| formula | space group | theory | E_f [eV atom⁻¹] |
|---|---|---|---|
| SrZn₂O₇Te₂ | #5 | r2SCAN | -1.63 |